Compound; Symmetry; Case; Theory; Remark; Energy of formation [eV per atom]; experiment
Al3InS4F4; P3m1; -; LDA; -; -1.98; -
In₅Ti₃; Pmmm, No. 47; -; r2SCAN; doubtful: it includes the strain energy of another functional's geometry; -0.18; -
Al₆In₂Mn; P6̄2c, No. 190; -; HSE06; doubtful: it includes the strain energy of another functional's geometry; 0.14; -
FeLiO₃; R3̄, No. 148; -; r2SCAN; -; -1.59; -
Zn₃MgSr₄Ge₄; C2/c, No. 15; -; PBEsol; -; -0.52; -
NbCo3; I4/mmm; -; PBEsol; -; -0.13; NbCo3 (phase not stated): formation enthalpy -14.1 kcal/mol (298 K)
Zn₅MgSe₆; R32, No. 155; -; r2SCAN; -; -0.79; -
NiHf₃P; Cmcm, No. 63; -; r2SCAN; -; -0.73; -
In3AlP2As2; P3m1; -; PBEsol+D3(BJ); -; -0.17; -
W₄Ta; I4/m, No. 87; -; HSE06; -; -0.08; -
Cu₆CaSi₂; P4/mmm, No. 123; -; rMS-RPBEl; doubtful: it includes the strain energy of another functional's geometry; -0.16; -
Ru₇Ti; Fm3̄m, No. 225; -; r2SCAN-L; doubtful: it includes the strain energy of another functional's geometry; -0.07; -
HgBaAsF; P4/nmm, No. 129; -; PBEsol+D3(BJ); doubtful: it includes the strain energy of another functional's geometry; -1.77; -
Li3AcAs2; P-3m1; -; PBEsol; -; -1.00; -
ZnNaK₂F₆; I4/m, No. 87; -; WC; -; -2.49; -
Ga₂ZnCuRh₄; I4mm, No. 107; -; vdW-DF-cx; doubtful: it includes the strain energy of another functional's geometry; -0.48; -
Tl2CoSnTe4; I-42m; -; r2SCAN; -; -0.24; -
SnZnCu₂O₄; P1̄, No. 2; P-1 order; PBEsol; -; -1.16; -
C₂H₄N₄; P2₁/c, No. 14; -; SevenNet-l3i5 (machine-learned potential); doubtful: it includes the strain energy of another functional's geometry; -0.08; -
In₂Ti₅; C2/m, No. 12; -; vdW-DF-C09; doubtful: it includes the strain energy of another functional's geometry; -0.13; -
InGa3AsSb3; P3m1; -; r2SCAN-L; -; -0.21; -
AlAu₂Li; Fm3̄m, No. 225; -; PET-OMAD-S (machine-learned potential); -; -0.56; -
Fe₄NbHf₂Ge₄; Immm, No. 71; spins ferromagnetic; BEEF-vdW; doubtful: it includes the strain energy of another functional's geometry; -0.33; -
AgAuGa2O4; C2; -; MACE-MPA-0+D3(BJ) (machine-learned potential); -; -1.11; -